Simulation summary

[r²SCAN] LiMnRhGa in F-43m: total magnetic moment per atom = 0.00 μB/atom
[r2SCAN+rVV10] PaO2F in P21/c: total magnetic moment per atom = 0.00 μB/atom
[GGA-PBE] Gd2RbSbS2 in No. 194: total magnetic moment per atom = 0.00 μB/atom
[r2SCAN+rVV10] HgBaTe2 in No. 62: total magnetic moment per atom = 0.00 μB/atom
[r2SCAN+rVV10] HgRbSbSe3 in No. 14: total magnetic moment per atom = 0.00 μB/atom
[r²SCAN] NiCu2O4 in No. 51 (remark: the magnetic order is undecided): total magnetic moment per atom = 0.28 μB/atom
[r²SCAN] CaBi2Ta2O9 in Fmm2: total magnetic moment per atom = 0.00 μB/atom
[GGA-PBE] ReVB2 in No. 109: total magnetic moment per atom = 0.00 μB/atom
[r²SCAN] CrNaRb2F5 in No. 123: total magnetic moment per atom = 0.00 μB/atom
[r²SCAN] RbCuCl2 in Pa-3: total magnetic moment per atom = 0.00 μB/atom
[r²SCAN] InO3H3 in No. 161: total magnetic moment per atom = 0.00 μB/atom
[r²SCAN] V3CrAsSe3 in No. 156: total magnetic moment per atom = 0.00 μB/atom